r²SCAN predicts that a slab model of the (010) surface of AuSn4 (thickness ≈ 12 Å, Ge substituted for the outermost Sn) has a work function of 4.32 eV.